DFT results

crystal  system  method  remark  interatomic distance from Fe averaged over its first nearest neighbors (1NN) [Å]  Fe offset from the regular lattice position [Å]  total magnetic moment per dopant [μB]  average distance from the original host atom to its nearest neighbors before substitution [Å]  mean linear strain ε_lin if the fixed-cell constraint were released [%]  relative c-axis expansion expected on cell optimization [%]
2H-WS2 (P63/mmc) with a substitutional Fe_W density of 7.7×10²⁰ cm⁻³ (4.17% of the W sublattice)  layered bulk, ordered neutral dopant array, undoped-host r2SCAN+rVV10 cell, -6m2 site  r²SCAN+rVV10  not checked against measurements; another form is close in energy, and other methods may prefer it  2.425  0.00  2.01  2.409  0.001  -0.225